| crystal | space group | case | method | remark | ΔE vs. the calculation with initially parallel spins [meV per Mn atom] |
|---|---|---|---|---|---|
| cubic Mn₃Ge | Pm-3m | spins 120° order | LDA | doubtful: it includes the strain energy of another functional's geometry | 13.19 |
| Cu2MnSbS4 | Fmm2 | spins up-up-down | BEEF-vdW | doubtful | 62.94 |